1. gaseous [MoH4]2: PBE0-D3(BJ) dipole moment μ 0.90 D, E_HOMO -7.06 eV, computed ΔE_HOMO-LUMO 3.95 eV, zero-point correction 143.6 kJ/mol, S° at T = 298 K 341 J/(mol K), harmonic ν̃ of the most intense IR band 1816 1/cm
2. hydroxylated monoclinic ZrO2(001), with 7.5 bridging OH per nm², etch step *Zr + *OH + HBr(g) → *Zr-Br + H2O(g) (HBr turning OH into H2O), 1.07 nm² cell: HSE06-D3(BJ)//r2SCAN+rVV10 (remark: not checked against measurements; no saddle was found) overall Ea (max. rise from any state to a later one, incl. desorption) 1.18 eV
3. amorphous In-Ga-Zn oxide (In:Ga:Zn = 1:1:4), O atom (neighbours Ga at 1.84 Å (which has 3 O), Ga at 1.86 Å (4 O), Zn at 2.03 Å (4 O); 2.85 Å from the defect) at an O vacancy (charge +1; the missing O was bonded to 2 Ga and 2 Zn; nearest metals Ga at 1.8 Å, Ga at 1.9 Å, Zn at 2.5 Å, Zn at 2.7 Å and Zn at 3.3 Å): DFT-r2SCAN (remark: a learned potential made the glass; it may ionize in a larger cell; this form is never the stable one in HSE06) site-projected s spin magnetisation (PAW sphere) 0.006 electrons, l = 1 projected spin population in the atom's PAW augmentation sphere 0.036 electrons
4. GaMe3 adsorbed on bare α-Al2O3(0001), coverage 0.73 per nm², reacted: split into GaCH3 (on O) and 2 × CH3 (on Al), 2 Ga-C bonds opened: ωB97M-V//r2SCAN+rVV10 (remark: not checked against measurements; other products may be lower) reactive adsorption energy relative to the gas-phase molecule (negative = exothermic) -2.95 eV
5. gas-phase reaction Pd(acac)2 + HF → PdF(acac) + Hacac, acac: acetylacetonato: CCSD(T)//PBE0-D3(BJ) (remark: not checked against measurements) enthalpy change of the reaction at 298 K 175.9 kJ/mol
6. rutile TiO2 with 2 Y for Ti and 1 O vacancy in 8 formula units, lowest arrangement found, (101) film clamped to the lattice of SnO2, space group P1: DFT-PBEsol (remark: not checked against measurements) total-energy difference (strained minus stress-free cell) 4.1 meV per formula unit, average in-plane normal stress (positive in tension) 2.0 GPa, film in-plane strain set through the basal cell parameter (positive in tension) 0.45 %, in-plane misfit strain from the c lattice constant (tensile positive) 2.93 %
7. NH₃ adsorption complex on clean Ru(101̄0), coverage 1.09 per nm², intact: RPBE (remark: the same calculation in r2SCAN+rVV10 missed its lab check) adsorption energy E_ads (negative = exothermic) -0.80 eV
8. Cu₈BaP₄ (space group #87), r2SCAN structure: r2SCAN + SOC ⟨vF⟩ 4.89 ×10⁵ m/s
9. Al₃Ni₂(011̄1) surface (space group #164), outer planes as cut: Al/Ni/Al/Ni at depths of 0.0/0.4/0.9/1.4 Å, axes: 4.0 × 4.0 × 4.9 Å: rev-vdW-DF2 (remark: not checked against measurements) workfunction 4.51 eV
10. gaseous bis(1-dimethylamino-2-propoxo)nickel (Ni(dmap)2), O atom (bonded to C and Ni; one of 2 alike), isolated molecule: HSE06 ΔSCF on r2SCAN+rVV10 geometries (remark: its lab check passed, but lacked some of these elements) O 1s CEBE (vs. vacuum, calibrated to one measured line) 535.08 eV, EB(O 1s) − EB(O 1s of O bonded to 2 H in gas-phase H₂O) -4.82 eV
11. HN(CH₃)₂* → CH₃NHCH₂* + H* on Co(0001): harmonic transition-state theory on r2SCAN+rVV10//rev-vdW-DF2 (remark: the same calculation in rev-vdW-DF2 missed its lab check on barriers) log10 kf(200 °C) in s⁻¹ 3.8, log10 kf(300 °C) in s⁻¹ 5.4, log10 kf(400 °C) in s⁻¹ 6.4, base-10 logarithm of the per-site reverse rate constant in s⁻¹ at 300 °C and unit coverages 4.0, log10 of the reaction probability per incident gas molecule at 300 °C -1.4
12. single interstitial Rh atom in a-Ta₅₀Si₂₀N₃₀, relaxed from the largest voids, mean over sites: PBEsol on r2SCAN geometries (remark: not checked against measurements; a learned potential made the glass; the glass settled further at some sites) incorporation energy with respect to bulk Rh -0.67 eV
13. AlRh (space group #221), stoichiometric crystal: PBEsol + transition-state theory with r2SCAN vibrations (remark: the same calculation in r2SCAN missed its lab check on diffusion in compounds; a lower path may exist) activation energy for net-transport (not tracer) diffusion of Rh at 300 °C 4.00 eV, log₁₀ of the Rh diffusivity for net mass transport (not the tracer diffusivity) in cm²/s at 100 °C -56.2, log₁₀ of the Rh diffusivity for net mass transport (not the tracer diffusivity) in cm²/s at 300 °C -37.4, log₁₀ of the Rh diffusivity for net mass transport (not the tracer diffusivity) in cm²/s at 400 °C -32.1
14. OH(a) → H(a) + O(a) on the (111) face of iridium precovered with oxygen at 9.7 atoms/nm², 1.03 nm² cell: r2SCAN+rVV10//rev-vdW-DF2 (remark: the same calculation in rev-vdW-DF2 missed its lab check on clean surfaces' barriers; the barrier may be too high, as the path starts above the reactants' lowest state; the layer rearranges into a higher form than its reference, and a lower one may exist; the search may have missed a lower arrangement of the layer) ΔETS relative to the clean surface (gas-phase reference for both) 1.25 eV
15. TiRu (space group #221), Cu impurity, rich limits set by the pure elements or spontaneous vacancies, ignoring other compounds: DFT-r2SCAN (remark: this method missed its lab check; this route is in doubt) equilibrium activation energy Q for diffusion via Ru vacancies in the Ru-rich limit, measured from its lowest-energy site 8.40 eV, Q (V_Ru mechanism, equilibrium, Ti-rich, from the most stable site) 5.21 eV
16. TiN(100) (clean surface), C atom (in C3H5O2; bonded to 2 H and 2 C) of reacted EtCOOH (split into C3H5O2 (on Ti) and H (on Ti)), coverage 0.86 per nm²: r2SCAN on r2SCAN+rVV10 geometries (remark: other products may be lower) initial-state Bader charge of C (no core hole) 0.08 e